compound  case  functional  remark  quadrupole coupling C_Q of ¹⁷O [MHz]
amorphous InGaZnO4 generated with a cooling rate of 270 K/ps  O atom (bonded to 4 In; to 3 In without the defect; 2.60 Å from the defect) at interstitial H (charge -1; as H on metal; nearest metals In at 1.8 Å, In at 1.9 Å, In at 2.6 Å, Zn at 3.2 Å and In at 3.6 Å)  HSE06 on r2SCAN geometries  such values missed their lab check; a learned potential made the glass; usually not the lowest form at this charge  1.68